TASK predicts that a P vacancy near the interface of HfO2 on In-terminated InP(001) (4.9 Å into the InP from interface 2, the lower cation-terminated (001) face of InP against HfO2, at a site bonded to 4 In) (remark: one site in one model; a metastable level in HSE06; the same calculation in HSE06 missed its lab check) has a (+1/0) charge transition level above the VBM of InP of 0.83 eV and a (0/-1) charge transition level above the VBM of InP of 0.52 eV.
HSE gives an O vacancy near the Al2O3/In-terminated InP(001) interface (0.1 Å into the amorphous Al2O3 from interface 1, the upper cation-terminated (001) face of InP against Al2O3) (remark: one site in one model; includes a wider rearrangement of the stack; a lower structure may be missing; this method missed its lab check) a (+2/0) charge transition level above the VBM of InP of 0.40 eV.
HSE predicts that an In vacancy near the interface of pseudomorphic In0.5Ga0.5As on InP(001) (8.1 Å into the In0.5Ga0.5As from interface 1, at a site bonded to 4 As) (remark: one site in one model; one charge is only metastable; the defect moves or rebonds away from this site; not converged with the cell's size; this method missed its lab check) has a (+1/0) charge transition level above the VBM of InP of 1.25 eV and a (+1/0) charge transition level below the CBM of InP of 0.07 eV.